First-principles data

Q: What does r2SCAN give for the Σ77 (645)[11-2] symmetric tilt grain boundary in fcc Ir (remark: not checked against measurements)?
A: The work of separation of the interface is 4.07 J/m².

Task: estimate the r²SCAN+rVV10 result for Sr-doped tetragonal (P42/nmc) Hf0.5Zr0.5O2 with Sr on 3.12% of cation sites and compensating vacancies on 1.56% of O sites (+1% biaxial strain relative to the polar phase's (001) plane, lowest-energy orientation for this phase, one Zr16Hf15SrO63 SQS cell) (remark: not checked against measurements; the tetragonal cell is distorted, and is tetragonal only on average).
Answer: shortest pseudocubic lattice parameter 5.089 Å, bpc (apc ≤ bpc ≤ cpc) 5.097 Å and largest pseudocubic lattice parameter 5.314 Å

Task: estimate the r²SCAN with half a core hole result for an O atom (neighbours Zn at 2.00 Å (which has 4 O), Zn at 2.05 Å (4 O), In at 2.06 Å (5 O), Zn at 2.11 Å (4 O)) in amorphous In-Ga-Zn oxide (In:Ga:Zn = 2:1:1) (defect-free, quenched sample 3, 1 eV broadening, energy scale calibrated to ZnO's measured peak) (remark: not checked against measurements; a learned potential made the glass).
Answer: maximum cross section σ_max of the sole O K-edge absorption peak 1.25 Mb

Task: estimate the r²SCAN-D4//ωB97X-D3(BJ) result for the electron-attachment-induced cleavage of vapor-phase VO2F into neutral VOF and the atomic oxygen anion (remark: not checked against measurements).
Answer: Eth (thermochemical, 0 K) 4.64 eV

Task: estimate the DD-RSH-CAM result for B on Mg's site in MgO (Fm-3m) (remark: the host's gap may be too wide; this method missed its lab check).
Answer: (1+/0) charge transition level above the VBM 7.25 eV, (1+/0) charge transition level below the CBM 1.27 eV, (0/1-) charge transition level above the VBM 7.64 eV and (0/1-) charge transition level below the CBM 0.89 eV

Q: What does ωB97M-V//r²SCAN+rVV10 give for the reaction butanal → C4H7O* + H* (as an enolate) on amorphous WO3 with 4.1 OH per nm² (a model of tungsten's native oxide) (1.46 nm² cell) (remark: r2SCAN+rVV10 missed its lab check on barriers; a lower path may exist; one patch of a glass that a learned potential made)?
A: The reaction barrier from the adsorbed state is 1.64 eV and the TS energy relative to separated reactants is 0.58 eV.

Q: What does ωB97M-V//ωB97X-D3(BJ) give for the gas-phase dissociative electron attachment e⁻ + styrene → Ph⁻ + C2H3 (remark: not checked against measurements)?
A: The Eth (thermochemical, 0 K) is 3.82 eV.

Q: What does LAK on r²SCAN geometries give for an O atom (bonded to 2 In and 1 Ga at 1.82 to 2.04 Å) in amorphous In-Ga-Zn-O (In:Ga:Zn = 3:1:2) (defect-free, melt-quenched sample 3) (remark: such values missed their lab check; a learned potential made the glass)?
A: The nuclear quadrupole coupling constant C_Q of ¹⁷O is 5.06 MHz.